SG4 gives YbAu2 (110) (I4/mmm, no. 139) (7.8 Å thick film) (remark: doubtful: it includes the strain energy of another functional's geometry) a surface energy γ of 0.76 J/m^2.
r2SCAN+D3(BJ) predicts that ZnS2C2O6F6 (R-3, no. 148) has an average electron effective mass of 1.46 m_0.
EAM (force field) gives Ti4TaAl5 (P2/m, no. 10) a lowest zone-centre optic mode frequency (negative when imaginary) of -62.36 cm^-1.
hybrid DFT (HSE06) gives S(O) (5-fold site) in LaFeO3 (Imma, no. 74) (dopant: S, 4.17%) (remark: doubtful: the run may have ended in a false, metastable or unconverged electronic or spin state) a M_tot per cell of 36 μB and a maximum local spin moment of 4.140 μB.
hybrid DFT (HSE06) predicts that Cd(Al) (site 1 of 5) in MgLa2Al7 (P-4m2, no. 115) (sublattice concentration 1/28) has a substitution energy E_sub of -0.11 eV.
DFT-PBEsol predicts that Zr3CN2 (P-6m2, no. 187) has a DOS near EF (about ±0.4 eV) of 0.259 states/eV per atom.
DFT (LDA) gives AuAg2S2 (101) (I4/mmm, no. 139) (10.8 Å thick film) a DOS near EF (about ±0.2 eV) of 0.280 states/eV per atom.
hybrid DFT (HSE06) gives Zr2C (10-11) (R-3m, no. 166) (11.3 Å thick film) a computed E_gap of 0.00 eV.
DFT-PBEsol predicts that Cs3RbCd2Pb2 (Pm) (remark: doubtful: the gap is so narrow that the bands may be inverted) has a reciprocal of the direction-averaged inverse hole effective mass of 0.870 m_0.
rev-vdW-DF2 gives Pb6TeSe3Br4 (P1, no. 1) (remark: doubtful: it includes the strain energy of another functional's geometry) a heat of formation of -0.76 eV per atom.
DFT-PBEsol gives Y(Ba) (site 2 of 2) in 6H-BaFeO3 (P6_3/mmc, no. 194) (sublattice concentration 1/6) a substitution energy E_sub of -1.23 eV.
PBEsol+D3(BJ)+SOC predicts that Ti2Ga5 (100) (P4/mbm, no. 127) (13.6 Å thick film) (remark: doubtful: it includes the strain energy of another functional's geometry) has a surface energy γ of 2.33 J/m^2.